| Formula | Case | Theory | Spin population summed over all C atoms [electrons] | Spin population summed over all Hg atoms [electrons] | Spin population summed over all Si atoms [electrons] |
|---|---|---|---|---|---|
| 4H-SiC | mercury substitutional on silicon (Hg_Si), 4H polytype, charge -1, spin 1/2, on the hexagonal site of Si, about C1 symmetry | r2SCAN on HSE06 geometries | 0.85 | 0.11 | 0.05 |